First-principles data

According to PW91, GaAlInScO6 in R3 (remark: doubtful: it includes the strain energy of another functional's geometry) has a mixing enthalpy with respect to R3 ScInGa2O6 and R3 ScInAl2O6 of -0.391 meV/atom.